Within RPBE//rev-vdW-DF2, the reaction CH3N* → CH2N* + H* on Si-terminated TiSi(210) (axes b < c < a) is found to have an activation barrier from the adsorbed reactant of 0.91 eV. Within optB88-vdW//rev-vdW-DF2, the reaction RhO(EtCp)* → Rh(EtCp)* + O* on Rh(111) (remark: the same calculation in rev-vdW-DF2 missed its lab check) is found to have an activation barrier from the adsorbed reactant of 0.14 eV. the reaction AlH2(EtCp)* → AlH(EtCp)* + H* on Al-terminated RuAl(100) was studied in RPBE//rev-vdW-DF2 (remark: the top lies below the separated reactants or products), where its activation barrier from the adsorbed reactant equals 0.60 eV and its energy of the transition state relative to the gas-phase reactant equals -0.90 eV. TiI3* → TiI2* + I* on the Si-terminated C54-TiSi2(111) surface was studied in r2SCAN+rVV10//rev-vdW-DF2 (remark: the same calculation in rev-vdW-DF2 missed its lab check), where its activation barrier from the adsorbed reactant equals 0.42 eV. Within RPBE//rev-vdW-DF2, RuF* dissociation to Ru* and F* on Ru(0001) at a preadsorbed Si coverage of 15.7 nm⁻² (supercell area of 1.02 nm²) (remark: the barrier may be too high, as the path starts above the reactants' lowest state; the saddle has no imaginary mode on a rigid slab; the layer is metastable; an earlier saddle may be higher) is found to have an activation barrier from the adsorbed reactant of 0.64 eV, a reverse activation barrier from the separately adsorbed products of 0.56 eV and an energy of the transition state less that on the clean surface, both relative to the gas of -1.58 eV. Within rev-vdW-DF2, splitting of chemisorbed Si3H8 into adsorbed SiH3SiHSiH3 and a hydrogen adatom on Si-terminated NiSi2(111) (remark: this method missed its lab check) is found to have an activation barrier from the adsorbed reactant of 0.50 eV and an energy of the transition state relative to the gas-phase reactant of -0.03 eV. splitting of chemisorbed CH3O into adsorbed CH3 and an oxygen adatom on Si-terminated NbSi2(10-12) was studied in r2SCAN+rVV10//rev-vdW-DF2 (remark: the same calculation in rev-vdW-DF2 missed its lab check; a structure isn't fully relaxed; the surface itself rearranges), where its activation barrier from the adsorbed reactant equals 1.46 eV. BHCl2* → BCl2* + H* on Mo(110) was studied in optB88-vdW//rev-vdW-DF2 (remark: the same calculation in rev-vdW-DF2 missed its lab check), where its activation barrier from the adsorbed reactant equals 0.51 eV and its energy of the transition state relative to the gas-phase reactant equals -1.80 eV. AlClI2* → AlI2* + Cl* on the Al-terminated θ-CuAl2(001) surface was studied in RPBE//rev-vdW-DF2, where its activation barrier from the adsorbed reactant equals 0.34 eV and its energy of the transition state relative to the gas-phase reactant equals -0.95 eV. Within rev-vdW-DF2, the decomposition SiH2I2* → SiHI2* + H* over Ni-terminated δ-Ni2Si(100), indexed with b < a < c (remark: this method missed its lab check; an adsorbate has partly split; it probably has a faster way to split) is found to have an activation barrier from the adsorbed reactant of 0.17 eV. Within r2SCAN+rVV10//rev-vdW-DF2, Co(CH2CHCH2)(ads) → Co(CH2CHCH)(ads) + H(ads) on CoAl(110) with mixed Al/Co termination (remark: the same calculation in rev-vdW-DF2 missed its lab check; the energy of spin polarization is rev-vdW-DF2's; the program warned about an electronic state; may be too high, as its change with spin is borrowed; the slab's lower magnetic state isn't used) is found to have an activation barrier from the adsorbed reactant of 0.43 eV. Within RPBE//rev-vdW-DF2, the elementary step CH2NH2* + * → CHNH2* + H* on tetragonal MoSi2(112) with Si termination is found to have an activation barrier from the adsorbed reactant of 1.67 eV. H loss from cyclo[CH(SiH2)CHCHCHCH]* to the surface, giving cyclo[CH(SiH)CHCHCHCH]* + H*, on Ni/Si-terminated NiSi(111) was studied in optB88-vdW//rev-vdW-DF2 (remark: the same calculation in rev-vdW-DF2 missed its lab check; the surface itself rearranges; a lower path, on which other bonds change too, may exist), where its activation barrier from the adsorbed reactant equals 0.56 eV. Within rev-vdW-DF2, the elementary step CCHCHCHCCHO* + * → CCHCHCHC* + HCO* on Ir(211) (remark: this method missed its lab check) is found to have an activation barrier from the adsorbed reactant of 0.72 eV. Within RPBE//rev-vdW-DF2, the reaction Al(C2H5)2(dmap)* → Al(C2H5)(dmap)* + C2H5* on Al/Ni-terminated NiAl(110) (dmap: 1-dimethylamino-2-propoxide) (remark: the reactant is unbound in this method, so this means little) is found to have an activation barrier from the adsorbed reactant of 0.35 eV. Within optB88-vdW//rev-vdW-DF2, the reaction C2H6* → C2H5* + H* on Si-terminated ZrSi2(021) (axes c < a < b) (remark: the same calculation in rev-vdW-DF2 missed its lab check; the barrier may be too low, as DFT didn't follow the whole path) is found to have an activation barrier from the adsorbed reactant of 1.25 eV and an energy of the transition state relative to the gas-phase reactant of 0.99 eV. the reaction Ta((CH3)3CN)(N(CH3)2)(NH3)* → Ta((CH3)3CN)(NH3)* + N(CH3)2* on N-terminated ε-TaN(10-11) was studied in r2SCAN+rVV10//rev-vdW-DF2 (remark: the same calculation in rev-vdW-DF2 missed its lab check), where its activation barrier from the adsorbed reactant equals 0.95 eV. Within RPBE//rev-vdW-DF2, BH2Cl* → BH2* + Cl* on Co(0001) is found to have an activation barrier from the adsorbed reactant of 0.27 eV and an energy of the transition state relative to the gas-phase reactant of -0.85 eV. Within rev-vdW-DF2, splitting of chemisorbed SiBr2 into adsorbed SiBr and a bromine adatom on Si-terminated Mo3Si(110) (remark: this method missed its lab check) is found to have an activation barrier from the adsorbed reactant of 0.26 eV and an energy of the transition state relative to the gas-phase reactant of -2.26 eV. the reaction MoO(NH3)(OH)* → MoO(NH3)* + OH* on Mo/N-terminated β-Mo2N(001) was studied in optB88-vdW//rev-vdW-DF2 (remark: the same calculation in rev-vdW-DF2 missed its lab check), where its activation barrier from the adsorbed reactant equals 0.91 eV. the reaction Ir(acac)(CO)2* → Ir(acac)(CO)* + CO* on Al/Ir-terminated IrAl(110) (acac: acetylacetonate) was studied in RPBE//rev-vdW-DF2, where its activation barrier from the adsorbed reactant equals 0.42 eV and its energy of the transition state relative to the gas-phase reactant equals -0.49 eV. Within RPBE//rev-vdW-DF2, splitting of chemisorbed Al(CH3)I2 into adsorbed Al(CH3)I and an iodine adatom on Al-terminated Al3Ti(110) is found to have an activation barrier from the adsorbed reactant of 0.03 eV and an energy of the transition state relative to the gas-phase reactant of -1.01 eV. Ti(NH)Cl4(ads) → Ti(NH)Cl3(ads) + Cl(ads) on TiN(100) with mixed N/Ti termination was studied in rev-vdW-DF2 (remark: this method missed its lab check), where its activation barrier from the adsorbed reactant equals 0.50 eV. Within optB88-vdW//rev-vdW-DF2, the dissociation of adsorbed cyclo[CH(SiH3)CHCHCHCH] into adsorbed Cp and SiH3 on Si-terminated PtSi(011) (lattice parameters b < a < c) (remark: the same calculation in rev-vdW-DF2 missed its lab check) is found to have an activation barrier from the adsorbed reactant of 1.51 eV and an energy of the transition state relative to the gas-phase reactant of -0.52 eV. Within r2SCAN+rVV10//rev-vdW-DF2, CH3CH(CH3)O* → CH3C(CH3)O* + H* on Cu(111) (remark: the same calculation in rev-vdW-DF2 missed its lab check) is found to have an activation barrier from the adsorbed reactant of 1.18 eV. Within optB88-vdW//rev-vdW-DF2, H2O(a) → OH(a) + H(a) on the (110) face of CsCl-prototype RuSi terminated by both Ru and Si (remark: the same calculation in rev-vdW-DF2 missed its lab check) is found to have an activation barrier from the adsorbed reactant of 0.78 eV and an energy of the transition state relative to the gas-phase reactant of 0.35 eV. WF5* → WF4* + F* on W(110) was studied in rev-vdW-DF2 (remark: this method missed its lab check; the saddle is mainly another motion than the bond's breaking), where its activation barrier from the adsorbed reactant equals 0.29 eV. the reaction SiN* → N* + Si* on Si-terminated TaSi2(10-12) was studied in r2SCAN+rVV10//rev-vdW-DF2 (remark: the same calculation in rev-vdW-DF2 missed its lab check), where its activation barrier from the adsorbed reactant equals 1.04 eV. Within optB88-vdW//rev-vdW-DF2, the reaction (Cp)* → cyclo[CCHCHCHCH]* + H* on Si-terminated CoSi2(111) precovered with 16.1 Si per nm² (supercell area of 1.12 nm²) (remark: the same calculation in rev-vdW-DF2 missed its lab check on clean surfaces' barriers; the barrier may be too high, as the path starts above the reactants' lowest state) is found to have an activation barrier from the adsorbed reactant of 1.57 eV, a reverse activation barrier from the separately adsorbed products of 1.27 eV and an energy of the transition state less that on the clean surface, both relative to the gas of 0.36 eV. Within optB88-vdW//rev-vdW-DF2, SiFN(CH3)2* → N(CH3)2* + SiF* on Co/Si-terminated CoSi(100) (remark: the same calculation in rev-vdW-DF2 missed its lab check) is found to have an activation barrier from the adsorbed reactant of 1.00 eV. Within optB88-vdW//rev-vdW-DF2, splitting of chemisorbed AlH(CH3)2 into adsorbed Al(CH3)2 and a hydrogen adatom on Al-terminated Al3Ta(110) (remark: the same calculation in rev-vdW-DF2 missed its lab check; the top lies below the separated reactants or products) is found to have an activation barrier from the adsorbed reactant of 0.45 eV and an energy of the transition state relative to the gas-phase reactant of -1.20 eV. the elementary step CHCN* + * → CH* + CN* on Ni(111) was studied in RPBE//rev-vdW-DF2, where its activation barrier from the adsorbed reactant equals 0.75 eV.